Simulation summary

At the MS0 level, Se substituting for O in rutile VO2 in P42/mnm (25% Se) shows a DOS near EF (about ±0.4 eV) of 0.387 states/eV per atom, a spin polarization ratio near the Fermi energy of 81.19 %, a net spin magnetic moment per cell of 2.25 μ_B and a largest local spin magnetic moment μ_spin of 1.416 μ_B.
According to WC, Co5Fe3 in R-3m has a DOS near EF (about ±0.4 eV) of 1.011 states/eV per atom, a spin polarization ratio near the Fermi energy of -69.64 % and a largest local spin magnetic moment μ_spin of 2.784 μ_B.
According to r²SCAN+SOC, Zr substituting for Ca in CaYNi2As2 in P-3m1 (1 in 4) has a DOS near EF (about ±0.4 eV) of 0.446 states/eV per atom.
According to LDA, Hf2IrAl8 in P4/mmm has a DOS near EF (about ±0.4 eV) of 0.373 states/eV per atom.